Computed values

- monoclinic Bi1 Cu1 O2 in P2_1/m, Mg incorporated on the Cu sublattice, in the growth limit that most favours this defect: r2SCAN+rVV10 with HSE06 band edges energy of defect formation with the Fermi level at the gap centre 1.41 eV